DFT results

formula  space group  theory  GaAs–GaN mixing energy (F4̄3m endmembers as reference) [meV atom⁻¹]
Ga₂AsN  No. 115  PBE  318.5